1. CuCo (No. 187): PBE mean density of states in a window of roughly ±0.2 eV centred on E_F 0.981 states/eV per atom, average v_F 3.279 10⁵ m/s, degree of spin polarisation around E_F -65.77 %, Voigt–Reuss–Hill shear modulus 64.04 GPa, Young's modulus (Voigt–Reuss–Hill average) 170.2 GPa, elastic stiffness constant C11 288.7 GPa
2. Sn2CSi (No. 160), -0.5% biaxial strain parallel to (0001): PBE mean density of states in a window of roughly ±0.2 eV centred on E_F 0.214 states/eV per atom, average v_F 3.805 10⁵ m/s, energy relative to the unstrained structure 0.641 meV per atom, average in-plane normal stress (+ tensile, − compressive) -0.732 GPa
3. 1T-niobium(IV) selenide (No. 164): LDA mean density of states in a window of roughly ±0.2 eV centred on E_F 0.638 states/eV per atom, average v_F 4.364 10⁵ m/s
4. InNiLi2 (No. 216), +2.4% biaxial strain parallel to (111), zero out-of-plane strain: PBE mean density of states in a window of roughly ±0.2 eV centred on E_F 0.475 states/eV per atom, average v_F 6.684 10⁵ m/s
5. HgBr (mercury(I) bromide) (No. 225): rSCAN mean density of states in a window of roughly ±0.2 eV centred on E_F 0.555 states/eV per atom, average v_F 6.545 10⁵ m/s
6. Ag2PdSn (Pm), -1.5% biaxial strain in the (100) plane: WC mean density of states in a window of roughly ±0.2 eV centred on E_F 0.346 states/eV per atom
7. IrAl (Pm-3m), on the lattice of NiAl: PBEsol mean density of states in a window of roughly ±0.2 eV centred on E_F 0.180 states/eV per atom, average v_F 5.698 10⁵ m/s, Voigt–Reuss–Hill shear modulus 175.7 GPa, Young's modulus (Voigt–Reuss–Hill average) 464.7 GPa, elastic stiffness constant C11 600.3 GPa, elastic stiffness constant C12 353.6 GPa
8. Zn2Ca (No. 74): PBEsol+D3 mean density of states in a window of roughly ±0.2 eV centred on E_F 0.522 states/eV per atom
9. Cu2Co (No. 225): SCAN mean density of states in a window of roughly ±0.2 eV centred on E_F 0.366 states/eV per atom, average v_F 7.779 10⁵ m/s, degree of spin polarisation around E_F -17.67 %, largest local magnetic moment (spin contribution) 1.947 μB
10. SnWSe4 (No. 156), using the WSnS4 cell parameters: r2SCAN mean density of states in a window of roughly ±0.2 eV centred on E_F 0.184 states/eV per atom
11. PtRu9 (No. 187), P = 1.5 GPa: optB88-vdW mean density of states in a window of roughly ±0.2 eV centred on E_F 0.888 states/eV per atom
12. Ge2Si5C (No. 25): PBE+rVV10L mean density of states in a window of roughly ±0.2 eV centred on E_F 0.048 states/eV per atom
13. SnRh2V (No. 139): SCAN mean density of states in a window of roughly ±0.2 eV centred on E_F 0.688 states/eV per atom, average v_F 3.108 10⁵ m/s, degree of spin polarisation around E_F 59.15 %, largest local magnetic moment (spin contribution) 1.608 μB
14. KIrMnAs2 (I-4m2): PBEsol mean density of states in a window of roughly ±0.2 eV centred on E_F 0.358 states/eV per atom, degree of spin polarisation around E_F -20.77 %, largest local magnetic moment (spin contribution) 2.270 μB
15. VTa2C3 (No. 164), uniaxially strained by -0.8% along [0001]: PBE mean density of states in a window of roughly ±0.2 eV centred on E_F 0.407 states/eV per atom, energy relative to the unstrained structure 0.919 meV per atom, tension-positive uniaxial stress -3.515 GPa
16. MnP-type palladium monosilicide, +1.5% biaxial strain parallel to (001): PBE mean density of states in a window of roughly ±0.2 eV centred on E_F 0.290 states/eV per atom, energy relative to the unstrained structure 3.950 meV per atom, average in-plane normal stress (+ tensile, − compressive) 2.692 GPa